1. CdIn₄P₄Se [R3m]: vdW-DF-C09 computed VBM–CBM gap 0.45 eV
2. Ti₄Ni₂P₃ (titanium nickel phosphide) [Amm2], (0 1 0) surface, 16.1 Å thick film: HSE06 computed VBM–CBM gap 0.00 eV
3. Hf₂Se₃Te₃V [Cm]: HSE06+D3(BJ) computed VBM–CBM gap 0.00 eV
4. Fe6PtPdNi2 [P4mm]: HSE06 computed VBM–CBM gap 0.00 eV
5. Nb6PtGa [I4/mmm], (100) surface, 9.5 Å film: HSE12s computed VBM–CBM gap 0.00 eV
6. Mg-Y-Cu compound Mg₄YCu₂ [R3̄m], (101̄1) surface, 12.2 Å thick film: HSE06 computed VBM–CBM gap 0.00 eV
7. Ru-Pd-Ga compound RuPdGa₂, slab model of the (110) surface, slab thickness of about 9 Å: HISS computed VBM–CBM gap 0.00 eV
8. La₃Bi₂Se (lanthanum bismuth selenide) [P3̄m1]: HSE03 computed VBM–CBM gap 0.00 eV
9. BaNbRhAs₂ (barium niobium rhodium arsenide) [I4̄m2], (1 0 0) surface, 12.2 Å thick film: HSE06 computed VBM–CBM gap 0.00 eV
10. CuInS2 [Pnma], (100) surface, 19.2 Å film: HSE03+SOC computed VBM–CBM gap 1.48 eV [experiment: bulk CuInS2 (I-42d): band gap = 1.55 eV (bulk)]
11. yttrium fluoride(0001) surface [P3̄c1], 6.9 Å thick film: r²SCAN computed VBM–CBM gap 8.04 eV
12. Sr4PbS5 [I4/mmm], (100) surface, 4.2 Å film: HISS computed VBM–CBM gap 3.29 eV
13. SnGeSSe [Pmmn], (100) surface, 6.0 Å film: LDA computed VBM–CBM gap 0.00 eV
14. La8AgSn2 [C2/m], (100) surface, 9.4 Å film: HSE06 computed VBM–CBM gap 0.00 eV
15. CaMnSb₂ (calcium manganese antimonide) [P4/nmm], (1 0 1) surface, 11.9 Å thick film: HSE06 (remark: not the ground state) computed VBM–CBM gap 0.00 eV
16. Sb₂SnTe₅ [P1]: SCAN0 computed VBM–CBM gap 1.88 eV
17. Rb₂BaCd₂Se₄ (rubidium barium cadmium selenide) [C2/m]: HSE06 computed VBM–CBM gap 2.23 eV
18. GaLiO₆Si₂(0 0 1) surface [C2/c], 9.9 Å thick film: GGA-PBEsol computed VBM–CBM gap 2.23 eV
19. Hf3Zn2In, (101) film, about 12 Å thick ({301} on the underlying tetragonal axes): HSEsol computed VBM–CBM gap 0.00 eV
20. Sr₂As (strontium arsenide) [I4/mmm], (1 0 0) surface, 4.8 Å thick film: HSE06 (remark: doubtful: so small a gap may close between the k-points) computed VBM–CBM gap 0.07 eV
21. UN [Fm-3m]: HSE06 computed VBM–CBM gap 0.00 eV [experiment: band gap = 0 eV (a metal, no gap)]
22. Li₄S₃Se₃Si₂ [P1]: DD-RSH-CAM computed VBM–CBM gap 4.00 eV
23. LaAuAgGe₂ (lanthanum gold silver germanide) [I4̄m2], (1 0 0) surface, 8.7 Å thick film: PBEsol+D3(BJ) computed VBM–CBM gap 0.00 eV
24. Rb2OsCl4Br2 [I4/mmm]: HSE06 computed VBM–CBM gap 0.00 eV
25. Ti-Ga compound TiGa₂, slab model of the (001) surface, slab thickness of about 12 Å: r²SCAN computed VBM–CBM gap 0.00 eV
26. SrNiRuGe2 [F222]: HSEsol computed VBM–CBM gap 0.00 eV
27. Pb2O3 [P21/c], (001) surface, 3.6 Å film: HISS computed VBM–CBM gap 2.43 eV
28. Ir₂CuO₆ (iridium copper oxide) [P4₂/mnm], (1 0 0) surface, 4.5 Å thick film: HSE06 computed VBM–CBM gap 0.00 eV
29. Pt-Ag compound Pt₃Ag₂ [I4/mmm], (1 1 0) surface, 3.9 Å thick film: r²SCAN+D3(BJ)+SOC computed VBM–CBM gap 0.00 eV
30. La-Ir-In compound LaIr₂In₂ [I4/mmm], (1 0 0) surface, 8.6 Å thick film: vdW-DF-cx computed VBM–CBM gap 0.00 eV
31. Ca₃Ni₇Si₂ (calcium nickel silicide) [R3̄m]: HSEsol computed VBM–CBM gap 0.00 eV
32. KLiCdO₂ (potassium lithium cadmium oxide) [C2/m]: HSE06 computed VBM–CBM gap 2.63 eV